First-principles data

LAK on r²SCAN geometries run on amorphous oxide with a metal composition of In:Ga:Zn = 5:1:3, O atom (bonded to 4 Zn at 1.94 to 2.03 Å), quenched, defect-free, sample ID 3 (remark: such values missed their lab check; a learned potential made the glass) finished: ¹⁷O quadrupole coupling C_Q (eQV_zz/h) = 3.04 MHz
HSE06 on r²SCAN geometries run on amorphous gallium zinc oxide with an atomic Ga:Zn ratio of 1:1, O atom (bonded to 2 Ga and 1 Zn; 3.58 Å from the defect) at interstitial H (charge -1; as a hydroxyl; nearest metals Zn at 2.3 Å, Ga at 2.3 Å, Ga at 2.5 Å, Ga at 3.2 Å and Zn at 3.3 Å) (remark: such values missed their lab check; a learned potential made the glass; it may ionize in a larger cell; metals trap two of the electrons, and in HSE06 such forms are almost never as stable as charge +1; includes a lasting rearrangement of the glass) finished: ¹⁷O quadrupole coupling C_Q (eQV_zz/h) = 3.62 MHz
HSE06 on r²SCAN geometries run on amorphous In-Ga oxide (In:Ga = 1:2), O atom (bonded to 4 Ga at 1.88 to 2.07 Å), defect-free, quenched sample 2 (remark: such values missed their lab check; a learned potential made the glass) finished: ¹⁷O quadrupole coupling C_Q (eQV_zz/h) = 2.01 MHz
HSE06 on r²SCAN geometries run on amorphous oxide with a metal composition of In:Ga:Zn = 1:2:1, O atom (bonded to 1 In and 2 Ga at 1.84 to 2.08 Å), quenched, defect-free, sample ID 3 (remark: such values missed their lab check; a learned potential made the glass) finished: ¹⁷O quadrupole coupling C_Q (eQV_zz/h) = 6.83 MHz